Computed values

LaOs₂Al₂C (space group P4/mmm, #123) by r2SCAN => volume per atom 16 A^3/atom
KMn₃CuP₃ (space group P4/nmm, #129) by r2SCAN => volume per atom 19 A^3/atom